Calculated properties

formula	system	functional	remark	result
Sn in place of Al at the 180° domain wall on (11-20) in wurtzite AlN	the armchair inversion boundary, charge +1, one defect per 107 Å² of wall	r2SCAN on r2SCAN+rVV10 geometries	not checked against measurements; uncorrected for its images' field, which can attract the wall	binding energy of the defect to the domain wall, positive for attraction 0.000 eV; energy difference between the two domains (absolute value) 0.000 eV
polar orthorhombic Pca2₁ Hf0.5Zr0.5O2 with Al on an Hf site paired with a vacant O site at the 180° domain wall on (010)	with the tetragonal pattern kept and the polar layers in register, cations ordered in planes that alternate along c, charge +1, defect at (0, 0, 0) and (-0.25, -0.25, -0.25) of the non-polar parent's cell, 3-fold O site, one defect per 53 Å² of wall	LDA on r2SCAN+rVV10 geometries	not checked against measurements; the defect partly reverses its neighbours; the wall slides freely from some places; uncorrected for its images' field, which can attract the wall	binding energy of the defect to the domain wall, positive for attraction 0.958 eV
polar orthorhombic Pca2₁ Hf0.5Zr0.5O2 with La on an Hf site paired with a vacant O site at the 180° domain wall on (100)	with the tetragonal pattern reversed and the polar layers in register, cations ordered in planes that alternate along c, charge +1, defect at (0, 0, 0) and (0.25, -0.25, -0.25) of the non-polar parent's cell, 3-fold O site, one defect per 51 Å² of wall	r2SCAN on r2SCAN+rVV10 geometries	not checked against measurements; the defect partly reverses its neighbours; the defect changes its form as the wall passes; a layer can be half reversed, so the wall's places are only nominal; the wall doesn't stay at some places; the wall slides freely from some places; uncorrected for its images' field, which can attract the wall	binding energy of the defect to the domain wall, positive for attraction 0.872 eV
Sc in place of Al paired with O in place of N at the 180° domain wall on (21-30) in wurtzite AlN	an IDB* with a kink every 2½ cells, whose step moves those kinks, charge +1, defect at (0.333, 0.667, 0) and (-0.333, 0.333, 0) of the non-polar parent's cell, one defect per 82 Å² of wall	PBEsol on r2SCAN+rVV10 geometries	not checked against measurements; uncorrected for its images' field, which can attract the wall	binding energy of the defect to the domain wall, positive for attraction 0.195 eV; energy difference between the two domains (absolute value) 0.000 eV